compound, space group, system, method, result
Y2Au3Cd3, R3m, neutral Cd vacancy, r2SCAN meta-GGA, change in net spin moment caused by a single vacancy 0.00 μB
Cr3Si-type Mo3Si(1 1 1) surface, -, -, DFT (PBEsol), workfunction 4.23 eV
Nb32SnMg15O96, C2, -, r2SCAN meta-GGA, cell volume per atom 11.5 Å³/atom
δ′-SrSiO3, P21/c, element: Si, r2SCAN-L, slope of the average ²⁹Si shielding σ vs. volumetric strain 0.07 ppm per %; largest ²⁹Si chemical shielding anisotropy (CSA) span 121 ppm